TASK on r²SCAN geometries predicts that bulk AlP (F-43m) in which Cd substitutes for 6.25% of the Al (N_Cd = 1.5×10²¹ cm⁻³) (periodic array of neutral dopants, at the undoped r2SCAN lattice, no spin-orbit coupling) (remark: not checked against measurements; the mass is rough, as the band is strongly mixed) has a v_doped/v_undoped (band velocity at the Fermi surface, supercell folding corrected) of 0.94.

TASK on r²SCAN geometries gives Pb-substituted 3C-SiC (F-43m) at a doping level of 3.0×10²¹ atoms/cm³ (6.25% of Si lattice positions) (periodic array of neutral dopants, at the undoped r2SCAN lattice, no spin-orbit coupling) (remark: not checked against measurements) a v_doped/v_undoped (conduction band velocity, supercell folding corrected, at the filling level for one electron per dopant) of 0.96, a Bloch character of the unfolded conduction band at the filling level for one electron per dopant atom of 94 %, a Pb character of the conduction band at the Fermi level corresponding to one electron per dopant of 6.4 % and a replaced-atom character of the undoped conduction band at the energy corresponding to a filling of one electron per dopant of 4.7 %.

HSE06 on r²SCAN geometries predicts that InP (F-43m) at a substitutional B doping level of 6.1×10²⁰ cm⁻³ (In-site dopant fraction x = 3.12%) (periodic array of neutral dopants, at the undoped r2SCAN+rVV10 lattice, no spin-orbit coupling) (remark: not checked against measurements) has a v_doped/v_undoped (conduction band velocity, supercell folding corrected, at the filling level for one electron per dopant) of 0.91, a Bloch character of the unfolded conduction band at the filling level for one electron per dopant atom of 89 %, a B character of the conduction band at the Fermi level corresponding to one electron per dopant of 2.2 % and a replaced-atom character of the undoped conduction band at the energy corresponding to a filling of one electron per dopant of 1.8 %.

r²SCAN predicts that InAs (F-43m) with Al on 1.56% of the In sites (2.8×10²⁰ cm⁻³) (periodic array of neutral dopants, at the undoped r2SCAN+rVV10 lattice, no spin-orbit coupling) (remark: not checked against measurements) has a v_doped/v_undoped (conduction band velocity, supercell folding corrected, at the filling level for one electron per dopant) of 1, a Bloch character of the unfolded conduction band at the filling level for one electron per dopant atom of 100 %, an Al character of the conduction band at the Fermi level corresponding to one electron per dopant of 0.5 % and a replaced-atom character of the undoped conduction band at the energy corresponding to a filling of one electron per dopant of 1.0 %.

LAK on r²SCAN geometries gives the P6₃mc phase of AlN with 1.39% of its nitrogen atoms replaced by sulfur (6.7×10²⁰ cm⁻³) (periodic array of neutral dopants, at the undoped r2SCAN lattice, site symmetry m, no spin-orbit coupling) (remark: not checked against measurements) a v_doped/v_undoped (conduction band velocity, supercell folding corrected, at the filling level for one electron per dopant) of 0.93, a Bloch character of the unfolded conduction band at the filling level for one electron per dopant atom of 85 %, a S character of the conduction band at the Fermi level corresponding to one electron per dopant of 1.6 % and a replaced-atom character of the undoped conduction band at the energy corresponding to a filling of one electron per dopant of 0.7 %.

TASK on r²SCAN geometries predicts that In2O3:H (Ia-3, [H] = 4.8×10²⁰ cm⁻³, 1.04% of O sites) (periodic array of neutral dopants, at the undoped r2SCAN lattice, no spin-orbit coupling) (remark: not checked against measurements) has a v_doped/v_undoped (band velocity at the Fermi surface, supercell folding corrected) of 0.95, a spectral weight of the band crossing EF after unfolding of 96 %, a fraction of the band's weight on hydrogen at the Fermi surface of 0.5 % and a projected weight of the undoped band on the atom to be replaced, at the Fermi surface of 0.4 %.

r²SCAN predicts that MgZnO2 in space group Pmc2₁ doped to 1.3×10²¹ cm⁻³ with Al on the Zn sublattice (6.25% of sites) (ordered alloy, periodic array of neutral dopants, at the undoped r2SCAN lattice, no spin-orbit coupling) (remark: not checked against measurements) has a v_doped/v_undoped (band velocity at the Fermi surface, supercell folding corrected) of 1, a spectral weight of the band crossing EF after unfolding of 99 %, a fraction of the band's weight on aluminum at the Fermi surface of 0.7 % and a projected weight of the undoped band on the atom to be replaced, at the Fermi surface of 1.9 %.

r²SCAN predicts that Zn2SnO4 (P4122) with Al on 3.12% of the Zn sites (7.7×10²⁰ cm⁻³) (periodic array of neutral dopants, site beside 6 O, at the undoped r2SCAN lattice, no spin-orbit coupling) (remark: not checked against measurements) has a v_doped/v_undoped (band velocity at the Fermi surface, supercell folding corrected) of 0.99, a spectral weight of the band crossing EF after unfolding of 99 %, a fraction of the band's weight on aluminum at the Fermi surface of 0.4 % and a projected weight of the undoped band on the atom to be replaced, at the Fermi surface of 0.6 %.

LAK on r²SCAN+rVV10 geometries gives 2H-MoS2 (P63/mmc) with Re on 3.12% of the Mo sites (5.8×10²⁰ cm⁻³) (bulk layered crystal, periodic array of neutral dopants, at the undoped r2SCAN+rVV10 lattice, no spin-orbit coupling) (remark: not checked against measurements; the mass is rough, as the band is strongly mixed) a v_doped/v_undoped (band velocity at the Fermi surface, supercell folding corrected) of 0.98.

HSE06 on r²SCAN geometries gives bulk BAs (F-43m) in which Te substitutes for 3.12% of the As (N_Te = 1.1×10²¹ cm⁻³) (periodic array of neutral dopants, at the undoped r2SCAN lattice, no spin-orbit coupling) (remark: not checked against measurements) a v_doped/v_undoped (band velocity at the Fermi surface, supercell folding corrected) of 0.99, a spectral weight of the band crossing EF after unfolding of 96 %, a fraction of the band's weight on tellurium at the Fermi surface of 7.1 % and a projected weight of the undoped band on the atom to be replaced, at the Fermi surface of 1.7 %.

HSE06 on r²SCAN geometries gives α-Ga2O3 (R-3c) doped with Sb on 3.12% of the Ga sites (1.3×10²¹ cm⁻³) (periodic array of neutral dopants, at the undoped r2SCAN lattice, no spin-orbit coupling) (remark: not checked against measurements) a v_doped/v_undoped (conduction band velocity, supercell folding corrected, at the filling level for one electron per dopant) of 0.94, a Bloch character of the unfolded conduction band at the filling level for one electron per dopant atom of 87 %, a Sb character of the conduction band at the Fermi level corresponding to one electron per dopant of 2.4 % and a replaced-atom character of the undoped conduction band at the energy corresponding to a filling of one electron per dopant of 1.6 %.

TASK on r²SCAN+rVV10 geometries predicts that O-doped 2H-MoS2 (P63/mmc) with 2.08% of S sites substituted (7.7×10²⁰ cm⁻³) (bulk layered crystal, periodic array of neutral dopants, at the undoped r2SCAN+rVV10 lattice, no spin-orbit coupling) (remark: not checked against measurements) has a v_doped/v_undoped (conduction band velocity, supercell folding corrected, at the filling level for one electron per dopant) of 0.96, a Bloch character of the unfolded conduction band at the filling level for one electron per dopant atom of 87 %, an O character of the conduction band at the Fermi level corresponding to one electron per dopant of 0.8 % and a replaced-atom character of the undoped conduction band at the energy corresponding to a filling of one electron per dopant of 0.6 %.

LAK on r²SCAN geometries gives the P63mc phase of ZnO incorporating 2.6×10²¹ P atoms per cm³ in place of 6.25% of its Zn atoms (periodic array of neutral dopants, at the undoped r2SCAN lattice, site symmetry m, no spin-orbit coupling) (remark: not checked against measurements) a v_doped/v_undoped (band velocity at the Fermi surface, supercell folding corrected) of 0.87, a spectral weight of the band crossing EF after unfolding of 71 %, a fraction of the band's weight on phosphorus at the Fermi surface of 4.1 % and a projected weight of the undoped band on the atom to be replaced, at the Fermi surface of 2.7 %.

r²SCAN gives β-Ga2O3 (C2/m) with Se on 1.11% of the O sites (6.3×10²⁰ cm⁻³) (periodic array of neutral dopants, site beside 3 Ga (1 of them tetrahedral), at the undoped r2SCAN lattice, no spin-orbit coupling) (remark: not checked against measurements) a v_doped/v_undoped (conduction band velocity, supercell folding corrected, at the filling level for one electron per dopant) of 1.01, a Bloch character of the unfolded conduction band at the filling level for one electron per dopant atom of 97 %, a Se character of the conduction band at the Fermi level corresponding to one electron per dopant of 0.9 % and a replaced-atom character of the undoped conduction band at the energy corresponding to a filling of one electron per dopant of 0.6 %.

LAK on r²SCAN geometries predicts that α-Ga2O3 (R-3c) doped with Mo on 3.12% of the Ga sites (1.3×10²¹ cm⁻³) (periodic array of neutral dopants, at the undoped r2SCAN lattice, no spin-orbit coupling) (remark: not checked against measurements) has a v_doped/v_undoped (conduction band velocity, supercell folding corrected, at the filling level for one electron per dopant) of 0.98, a Bloch character of the unfolded conduction band at the filling level for one electron per dopant atom of 96 %, a Mo character of the conduction band at the Fermi level corresponding to one electron per dopant of 1.1 % and a replaced-atom character of the undoped conduction band at the energy corresponding to a filling of one electron per dopant of 1.7 %.

HSE06 on r²SCAN geometries gives bulk SiGe (F-43m) in which V substitutes for 6.25% of the Si (N_V = 1.5×10²¹ cm⁻³) (ordered alloy, periodic array of neutral dopants, at the undoped r2SCAN lattice, no spin-orbit coupling) (remark: not checked against measurements; its carriers are neither clearly free nor bound) an unfolded valence-band dispersion velocity relative to the undoped valence band, at the energy where one hole per dopant would be accommodated of 0.75, an unfolded valence-band spectral weight retained at the filling level for one hole per dopant atom of 64 %, a V orbital weight in the valence band at EF for one hole per dopant of 14 % and a percentage of valence-band character on the replaced atom in the pristine host at the Fermi energy set by one hole per dopant of 2.5 %.

LAK on r²SCAN geometries predicts that InGaZnO4 (R3m) with Sc on 11.1% of the In sites (1.4×10²¹ cm⁻³) (crystal with Ga and Zn in separate layers, periodic array of neutral dopants, at the undoped r2SCAN lattice, no spin-orbit coupling) (remark: not checked against measurements) has a v_doped/v_undoped (conduction band velocity, supercell folding corrected, at the filling level for one electron per dopant) of 0.98, a Bloch character of the unfolded conduction band at the filling level for one electron per dopant atom of 97 %, a Sc character of the conduction band at the Fermi level corresponding to one electron per dopant of 0.9 % and a replaced-atom character of the undoped conduction band at the energy corresponding to a filling of one electron per dopant of 2.9 %.

LAK on r²SCAN+rVV10 geometries gives Te-doped 2H-WS2 (P63/mmc) with 1% of S sites substituted (3.7×10²⁰ cm⁻³) (bulk layered crystal, periodic array of neutral dopants, at the undoped r2SCAN+rVV10 lattice, no spin-orbit coupling) (remark: not checked against measurements) a v_doped/v_undoped (conduction band velocity, supercell folding corrected, at the filling level for one electron per dopant) of 1.01, a Bloch character of the unfolded conduction band at the filling level for one electron per dopant atom of 99 %, a Te character of the conduction band at the Fermi level corresponding to one electron per dopant of 0.8 % and a replaced-atom character of the undoped conduction band at the energy corresponding to a filling of one electron per dopant of 0.3 %.

TASK on r²SCAN geometries predicts that Se-substituted 3C-SiC (F-43m) at a doping level of 3.0×10²¹ atoms/cm³ (6.25% of C lattice positions) (periodic array of neutral dopants, at the undoped r2SCAN lattice, no spin-orbit coupling) (remark: not checked against measurements) has a v_doped/v_undoped (band velocity at the Fermi surface, supercell folding corrected) of 1.02, a spectral weight of the band crossing EF after unfolding of 73 %, a fraction of the band's weight on selenium at the Fermi surface of 5.0 % and a projected weight of the undoped band on the atom to be replaced, at the Fermi surface of 1.4 %.

HSE06 on r²SCAN geometries gives cubic SrTiO3 (Pm-3m) doped with Cl on 4.17% of the O sites (2.1×10²¹ cm⁻³) (periodic array of neutral dopants, at the undoped r2SCAN lattice, no spin-orbit coupling) (remark: not checked against measurements; forms that distort the whole host were lower) a v_doped/v_undoped (band velocity at the Fermi surface, supercell folding corrected) of 1.04, a spectral weight of the band crossing EF after unfolding of 92 %, a fraction of the band's weight on chlorine at the Fermi surface of 0.9 % and a projected weight of the undoped band on the atom to be replaced, at the Fermi surface of 0.1 %.

r²SCAN predicts that cubic SrTiO3 (Pm-3m) with F on 1.23% of the O sites (6.2×10²⁰ cm⁻³) (periodic array of neutral dopants, at the undoped r2SCAN lattice, no spin-orbit coupling) (remark: not checked against measurements; forms that distort the whole host were lower) has a v_doped/v_undoped (band velocity at the Fermi surface, supercell folding corrected) of 0.97, a spectral weight of the band crossing EF after unfolding of 98 %, a fraction of the band's weight on fluorine at the Fermi surface of 0.0 % and a projected weight of the undoped band on the atom to be replaced, at the Fermi surface of 0.0 %.

TASK on r²SCAN+rVV10 geometries gives O-doped 2H-MoSe2 (P63/mmc) with 2.08% of Se sites substituted (6.7×10²⁰ cm⁻³) (bulk layered crystal, periodic array of neutral dopants, at the undoped r2SCAN+rVV10 lattice, no spin-orbit coupling) (remark: not checked against measurements) a v_doped/v_undoped (conduction band velocity, supercell folding corrected, at the filling level for one electron per dopant) of 1, a Bloch character of the unfolded conduction band at the filling level for one electron per dopant atom of 78 %, an O character of the conduction band at the Fermi level corresponding to one electron per dopant of 0.7 % and a replaced-atom character of the undoped conduction band at the energy corresponding to a filling of one electron per dopant of 0.5 %.

TASK on r²SCAN geometries gives AlAs (F-43m) at a substitutional Be doping level of 3.4×10²⁰ cm⁻³ (Al-site dopant fraction x = 1.56%) (periodic array of neutral dopants, at the undoped r2SCAN lattice, no spin-orbit coupling) (remark: not checked against measurements) a v_doped/v_undoped (band velocity at the Fermi surface, supercell folding corrected) of 0.97, a spectral weight of the band crossing EF after unfolding of 94 %, a fraction of the band's weight on beryllium at the Fermi surface of 0.8 % and a projected weight of the undoped band on the atom to be replaced, at the Fermi surface of 0.2 %.

HSE06 on r²SCAN geometries predicts that the P63mc phase of ZnO incorporating 2.6×10²¹ Ge atoms per cm³ in place of 6.25% of its Zn atoms (periodic array of neutral dopants, at the undoped r2SCAN lattice, site symmetry m, no spin-orbit coupling) (remark: not checked against measurements) has a v_doped/v_undoped (conduction band velocity, supercell folding corrected, at the filling level for one electron per dopant) of 0.86, a Bloch character of the unfolded conduction band at the filling level for one electron per dopant atom of 67 %, a Ge character of the conduction band at the Fermi level corresponding to one electron per dopant of 5.9 % and a replaced-atom character of the undoped conduction band at the energy corresponding to a filling of one electron per dopant of 2.7 %.

r²SCAN gives In2O3:Tl (Ia-3, [Tl] = 4.8×10²⁰ cm⁻³, 1.56% of In sites) (periodic array of neutral dopants, site beside 6 O, at the undoped r2SCAN lattice, site symmetry 2, no spin-orbit coupling) (remark: not checked against measurements; another form is close in energy, and other methods may prefer it) a v_doped/v_undoped (conduction band velocity, supercell folding corrected, at the filling level for one electron per dopant) of 0.99, a Bloch character of the unfolded conduction band at the filling level for one electron per dopant atom of 98 %, a Tl character of the conduction band at the Fermi level corresponding to one electron per dopant of 2.8 % and a replaced-atom character of the undoped conduction band at the energy corresponding to a filling of one electron per dopant of 0.9 %.

TASK on r²SCAN geometries gives bulk BP (F-43m) in which C substitutes for 6.25% of the P (N_C = 2.7×10²¹ cm⁻³) (periodic array of neutral dopants, at the undoped r2SCAN lattice, no spin-orbit coupling) (remark: not checked against measurements) a v_doped/v_undoped (band velocity at the Fermi surface, supercell folding corrected) of 1, a spectral weight of the band crossing EF after unfolding of 98 %, a fraction of the band's weight on carbon at the Fermi surface of 4.2 % and a projected weight of the undoped band on the atom to be replaced, at the Fermi surface of 3.7 %.

LAK on r²SCAN geometries gives 2H-CdSe (P6₃mc) doped with Cl at 6.25% of the Se sites (1.1×10²¹ Cl per cm³) (periodic array of neutral dopants, at the undoped r2SCAN+rVV10 lattice, no spin-orbit coupling) (remark: not checked against measurements) a v_doped/v_undoped (band velocity at the Fermi surface, supercell folding corrected) of 0.98, a spectral weight of the band crossing EF after unfolding of 87 %, a fraction of the band's weight on chlorine at the Fermi surface of 5.3 % and a projected weight of the undoped band on the atom to be replaced, at the Fermi surface of 3.3 %.

TASK on r²SCAN geometries predicts that InSb (F-43m) at a substitutional Ge doping level of 9.0×10²⁰ cm⁻³ (Sb-site dopant fraction x = 6.25%) (periodic array of neutral dopants, at the undoped r2SCAN+rVV10 lattice, no spin-orbit coupling) (remark: not checked against measurements) has a v_doped/v_undoped (band velocity at the Fermi surface, supercell folding corrected) of 1.01, a spectral weight of the band crossing EF after unfolding of 94 %, a fraction of the band's weight on germanium at the Fermi surface of 6.0 % and a projected weight of the undoped band on the atom to be replaced, at the Fermi surface of 4.9 %.

LAK on r²SCAN geometries gives ZnO (P63mc) with Nb on 1.39% of the Zn sites (5.9×10²⁰ cm⁻³) (periodic array of neutral dopants, at the undoped r2SCAN lattice, site symmetry m, no spin-orbit coupling) (remark: not checked against measurements; another form is close in energy, and other methods may prefer it) a v_doped/v_undoped (band velocity at the Fermi surface, supercell folding corrected) of 0.98, a spectral weight of the band crossing EF after unfolding of 96 %, a fraction of the band's weight on niobium at the Fermi surface of 1.2 % and a projected weight of the undoped band on the atom to be replaced, at the Fermi surface of 0.6 %.

HSE06 on r²SCAN geometries gives InP (F-43m) with Sc on 3.12% of the In sites (6.1×10²⁰ cm⁻³) (periodic array of neutral dopants, at the undoped r2SCAN+rVV10 lattice, no spin-orbit coupling) (remark: not checked against measurements) a v_doped/v_undoped (conduction band velocity, supercell folding corrected, at the filling level for one electron per dopant) of 0.89, a Bloch character of the unfolded conduction band at the filling level for one electron per dopant atom of 85 %, a Sc character of the conduction band at the Fermi level corresponding to one electron per dopant of 11 % and a replaced-atom character of the undoped conduction band at the energy corresponding to a filling of one electron per dopant of 1.8 %.

LAK on r²SCAN geometries predicts that α-Ga2O3 (R-3c) doped with Nb on 3.12% of the Ga sites (1.3×10²¹ cm⁻³) (periodic array of neutral dopants, at the undoped r2SCAN lattice, no spin-orbit coupling) (remark: not checked against measurements) has a v_doped/v_undoped (conduction band velocity, supercell folding corrected, at the filling level for one electron per dopant) of 0.98, a Bloch character of the unfolded conduction band at the filling level for one electron per dopant atom of 95 %, a Nb character of the conduction band at the Fermi level corresponding to one electron per dopant of 1.6 % and a replaced-atom character of the undoped conduction band at the energy corresponding to a filling of one electron per dopant of 1.7 %.

TASK on r²SCAN geometries gives GaSb (F-43m) with Cd on 6.25% of the Ga sites (1.1×10²¹ cm⁻³) (periodic array of neutral dopants, at the undoped r2SCAN+rVV10 lattice, no spin-orbit coupling) (remark: not checked against measurements) a v_doped/v_undoped (band velocity at the Fermi surface, supercell folding corrected) of 0.98, a spectral weight of the band crossing EF after unfolding of 83 %, a fraction of the band's weight on cadmium at the Fermi surface of 3.9 % and a projected weight of the undoped band on the atom to be replaced, at the Fermi surface of 1.5 %.